r2SCAN meta-GGA run on Cs2RbIrCl6 [Fm-3m] finished: lowest q = 0 optical phonon frequency ν_opt (minus sign if imaginary) = 20.18 cm-1
DFT (PBEsol) run on VRuIrGa [No. 216], pressurized to 3 GPa finished: lowest q = 0 optical phonon frequency ν_opt (minus sign if imaginary) = 183.0 cm-1
DFT (PBEsol) run on high-pressure rhombohedral KO3Cl finished: lowest q = 0 optical phonon frequency ν_opt (minus sign if imaginary) = 96.60 cm-1
r2SCAN meta-GGA run on Ti2N2O [C2/m] finished: lowest q = 0 optical phonon frequency ν_opt (minus sign if imaginary) = 121.3 cm-1